Relaxed structures from a DFT study of Ti on In's site next to interstitial O in In2O3 (Ia-3)

They can include metastable forms, forms that only their symmetry keeps from distorting, and reference structures, such as a clean host or a free molecule. Many lattices were held, and may come from another functional. Learned potentials proposed many of the starting structures, and made any amorphous part.

A supercell with the defect (31 In, 49 O and 1 Ti atoms, charge -1), relaxed in r2SCAN:
81
Lattice="0 10.157 0 0 0 -10.157 -10.157 0 0" pbc="T T T"
In -4.978 5.026 -10.133
O -6.517 1.33 -9.176
O -1.442 8.832 -9.186
O -3.619 3.723 -9.143
O -8.695 6.38 -9.13
O -8.806 9.162 -8.864
O -0.997 1.435 -8.812
O -9.19 3.636 -8.829
O -1.316 6.048 -8.769
O -4.053 6.506 -8.766
O -6.034 8.724 -8.789
O -3.751 0.966 -8.73
O -6.394 4.083 -8.712
In -10.147 7.623 -7.992
In -5.083 2.519 -7.933
In -7.948 5.044 -7.609
In -2.863 5.103 -7.595
In -7.294 10.126 -7.636
In -2.214 10.151 -7.602
In -10.152 2.514 -7.279
In -5.061 7.611 -7.246
O -8.834 0.906 -6.506
O -1.35 4.102 -6.519
O -6.399 6.03 -6.494
O -9.19 6.497 -6.475
O -3.743 9.181 -6.472
O -6.066 1.404 -6.409
O -4.117 3.66 -6.407
O -0.965 8.722 -6.449
O -8.742 3.697 -6.073
O -1.431 1.341 -6.048
O -3.623 6.414 -5.981
O -6.531 8.8 -6.039
In -7.631 2.19 -5.068
In -2.559 2.869 -5.073
In -0.036 5.087 -5.137
In -7.642 7.24 -5.093
In -5.106 10.137 -5.058
In -5.093 5.074 -5.039
In -2.501 7.959 -5.019
In -0.025 10.103 -5.044
O -3.704 1.354 -4.111
O -6.528 3.742 -4.09
O -8.799 8.695 -4.061
O -1.291 6.494 -4.023
O -9.212 1.419 -3.759
O -0.983 3.646 -3.764
O -8.845 5.954 -3.823
O -6.063 6.509 -3.701
O -4.15 8.729 -3.714
O -1.41 9.231 -3.698
O -6.46 0.946 -3.643
O -3.735 4.119 -3.641
In -5.122 2.554 -2.881
Ti -9.875 7.473 -2.666
In -2.151 5.11 -2.575
In -2.886 0.012 -2.547
In -7.321 5.205 -2.453
In -8.032 10.147 -2.544
In -0.007 2.553 -2.208
In -5.058 7.612 -2.166
O -8.501 6.907 -1.674
O -9.683 9.043 -1.649
O -1.408 1.072 -1.431
O -8.815 4.07 -1.437
O -3.638 6.044 -1.419
O -0.928 6.595 -1.387
O -6.513 9.183 -1.4
O -4.156 1.431 -1.338
O -6.053 3.678 -1.329
O -8.742 1.356 -0.959
O -1.416 3.802 -0.97
O -3.671 8.839 -0.953
O -6.219 6.426 -0.816
In -5.112 0 -0.002
In -0.058 0.053 -0.013
In -2.555 2.224 -0.014
In -7.611 2.881 -0.003
In -10.098 5.123 -0.044
In -2.522 7.289 -0.011
In -7.57 7.859 -0.008

A supercell with the defect (31 In, 49 O and 1 Ti atoms, charge -1), relaxed in HSE06:
81
Lattice="0 10.157 0 0 0 -10.157 -10.157 0 0" pbc="T T T"
In -4.971 5.027 -10.127
In -7.551 7.844 -10.147
O -6.518 1.327 -9.17
O -1.442 8.834 -9.183
O -3.612 3.728 -9.142
O -8.688 6.37 -9.126
O -8.806 9.15 -8.874
O -0.998 1.432 -8.819
O -9.176 3.631 -8.828
O -1.311 6.057 -8.772
O -4.044 6.508 -8.759
O -6.033 8.726 -8.781
O -3.753 0.975 -8.729
O -6.386 4.072 -8.707
In -10.142 7.62 -7.99
In -5.08 2.518 -7.926
In -7.94 5.039 -7.604
In -2.856 5.107 -7.593
In -7.298 10.124 -7.636
In -2.217 10.151 -7.603
In -10.155 2.515 -7.282
In -5.057 7.612 -7.239
O -8.838 0.905 -6.51
O -1.344 4.106 -6.517
O -6.394 6.035 -6.486
O -9.182 6.491 -6.474
O -0.968 8.723 -6.458
O -3.748 9.18 -6.468
O -6.075 1.401 -6.409
O -4.108 3.664 -6.407
O -1.438 1.351 -6.066
O -8.743 3.693 -6.079
O -3.619 6.416 -5.979
O -6.538 8.798 -6.042
In -7.634 2.189 -5.068
In -2.561 2.869 -5.072
In -0.033 5.089 -5.132
In -7.643 7.236 -5.089
In -5.116 10.136 -5.054
In -0.031 10.109 -5.053
In -5.089 5.074 -5.035
In -2.502 7.966 -5.019
O -3.727 1.367 -4.109
O -6.522 3.737 -4.09
O -8.815 8.684 -4.059
O -1.289 6.5 -4.018
O -9.21 1.415 -3.762
O -0.991 3.646 -3.764
O -8.838 5.944 -3.82
O -6.065 6.501 -3.694
O -4.163 8.732 -3.711
O -1.459 9.292 -3.748
O -6.469 0.947 -3.64
O -3.734 4.121 -3.638
In -5.128 2.559 -2.879
In -2.904 0.027 -2.551
In -2.147 5.114 -2.574
Ti -9.85 7.46 -2.644
In -7.319 5.2 -2.45
In -8.039 10.141 -2.546
In -0.009 2.551 -2.21
In -5.058 7.612 -2.162
O -8.485 6.912 -1.67
O -9.704 9.042 -1.669
O -1.415 1.074 -1.432
O -8.815 4.065 -1.433
O -3.624 6.055 -1.411
O -0.913 6.586 -1.383
O -6.526 9.177 -1.387
O -4.161 1.437 -1.333
O -6.059 3.684 -1.325
O -8.748 1.352 -0.967
O -1.411 3.8 -0.977
O -3.677 8.843 -0.958
O -6.206 6.422 -0.815
In -5.114 0.002 0
In -0.062 0.047 -0.021
In -2.552 2.225 -0.014
In -7.609 2.875 -0.003
In -10.096 5.113 -0.036
In -2.516 7.294 -0.012

A supercell with the defect (31 In, 49 O and 1 Ti atoms, charge -1), relaxed in PBEsol:
81
Lattice="0 10.157 0 0 0 -10.157 -10.157 0 0" pbc="T T T"
In -4.975 5.026 -10.132
O -6.515 1.33 -9.175
O -1.438 8.832 -9.182
O -3.617 3.723 -9.141
O -8.697 6.38 -9.132
O -8.805 9.161 -8.866
O -1 1.433 -8.812
O -9.185 3.637 -8.828
O -1.317 6.051 -8.769
O -4.051 6.506 -8.767
O -6.035 8.724 -8.791
O -3.75 0.968 -8.733
O -6.392 4.08 -8.714
In -10.145 7.623 -7.991
In -5.082 2.518 -7.934
In -7.948 5.043 -7.609
In -2.863 5.105 -7.593
In -7.293 10.125 -7.636
In -2.214 10.151 -7.602
In -10.15 2.511 -7.278
In -5.059 7.611 -7.244
O -8.834 0.905 -6.503
O -1.349 4.096 -6.518
O -6.399 6.032 -6.492
O -9.187 6.493 -6.474
O -3.742 9.178 -6.468
O -6.07 1.401 -6.411
O -4.116 3.664 -6.409
O -0.969 8.722 -6.447
O -8.744 3.698 -6.073
O -1.43 1.341 -6.05
O -3.623 6.413 -5.979
O -6.529 8.799 -6.043
In -7.632 2.187 -5.068
In -2.56 2.87 -5.073
In -0.036 5.085 -5.136
In -7.642 7.24 -5.092
In -5.108 10.137 -5.058
In -5.095 5.073 -5.038
In -2.501 7.958 -5.019
In -0.027 10.104 -5.044
O -3.708 1.354 -4.109
O -6.532 3.744 -4.085
O -8.806 8.695 -4.063
O -1.279 6.499 -4.015
O -9.212 1.417 -3.759
O -0.987 3.647 -3.763
O -8.852 5.961 -3.815
O -6.063 6.51 -3.703
O -4.147 8.731 -3.715
O -1.403 9.217 -3.69
O -6.461 0.948 -3.644
O -3.736 4.118 -3.642
In -5.124 2.556 -2.881
Ti -9.883 7.474 -2.674
In -2.886 0.013 -2.551
In -2.149 5.111 -2.574
In -8.035 10.142 -2.547
In -7.319 5.209 -2.449
In -0.006 2.554 -2.207
In -5.056 7.614 -2.165
O -8.497 6.916 -1.681
O -9.693 9.044 -1.659
O -1.406 1.069 -1.431
O -8.815 4.07 -1.433
O -3.638 6.047 -1.418
O -0.928 6.593 -1.386
O -6.511 9.18 -1.401
O -4.155 1.43 -1.34
O -6.056 3.683 -1.33
O -8.743 1.354 -0.963
O -1.414 3.799 -0.974
O -3.668 8.839 -0.956
O -6.22 6.425 -0.82
In -5.112 0 -0.004
In -0.056 0.051 -0.014
In -2.555 2.222 -0.017
In -7.61 2.882 -0.004
In -10.1 5.122 -0.043
In -2.519 7.288 -0.011
In -7.571 7.861 -0.01

A supercell with the defect (31 In, 49 O and 1 Ti atoms, charge -1), relaxed in RPBE:
81
Lattice="0 10.157 0 0 0 -10.157 -10.157 0 0" pbc="T T T"
In -4.971 5.023 -10.133
O -6.526 1.328 -9.175
O -1.449 8.842 -9.184
O -3.604 3.728 -9.137
O -8.687 6.383 -9.14
O -8.81 9.173 -8.855
O -1.004 1.45 -8.814
O -9.193 3.631 -8.837
O -1.31 6.047 -8.761
O -4.053 6.518 -8.772
O -6.034 8.716 -8.797
O -3.756 0.963 -8.722
O -6.384 4.087 -8.704
In -10.145 7.628 -7.997
In -5.082 2.518 -7.931
In -7.948 5.046 -7.614
In -2.862 5.107 -7.593
In -7.291 10.125 -7.634
In -2.216 10.15 -7.6
In -10.146 2.508 -7.278
In -5.062 7.61 -7.245
O -8.842 0.896 -6.512
O -1.345 4.089 -6.534
O -6.391 6.026 -6.505
O -9.192 6.504 -6.475
O -3.749 9.18 -6.474
O -6.065 1.41 -6.4
O -4.121 3.651 -6.4
O -0.969 8.708 -6.44
O -8.731 3.7 -6.074
O -1.439 1.327 -6.039
O -3.611 6.402 -5.973
O -6.541 8.802 -6.037
In -7.632 2.186 -5.065
In -2.561 2.865 -5.073
In -0.04 5.08 -5.148
In -7.642 7.233 -5.094
In -5.11 10.131 -5.053
In -5.095 5.07 -5.037
In -2.501 7.953 -5.017
In -0.028 10.097 -5.042
O -3.692 1.339 -4.11
O -6.545 3.751 -4.083
O -8.794 8.701 -4.071
O -1.285 6.489 -4.026
O -9.219 1.425 -3.765
O -0.983 3.634 -3.773
O -8.854 5.942 -3.821
O -6.053 6.523 -3.712
O -4.143 8.717 -3.719
O -1.374 9.181 -3.656
O -6.455 0.943 -3.63
O -3.742 4.115 -3.629
In -5.123 2.551 -2.881
Ti -9.898 7.484 -2.69
In -2.15 5.109 -2.58
In -2.876 0.003 -2.548
In -7.312 5.208 -2.455
In -8.037 10.14 -2.546
In -0.003 2.557 -2.208
In -5.057 7.613 -2.16
O -8.5 6.925 -1.697
O -9.695 9.044 -1.642
O -1.401 1.073 -1.443
O -8.817 4.075 -1.448
O -3.647 6.042 -1.431
O -0.936 6.611 -1.388
O -6.499 9.19 -1.415
O -4.156 1.439 -1.333
O -6.047 3.674 -1.324
O -8.728 1.353 -0.958
O -1.425 3.809 -0.969
O -3.657 8.846 -0.95
O -6.23 6.422 -0.809
In -5.111 0.002 -0.003
In -0.055 0.065 -0.004
In -2.558 2.225 -0.02
In -7.607 2.888 -0.003
In -10.099 5.128 -0.049
In -2.52 7.289 -0.012
In -7.581 7.879 -0.019
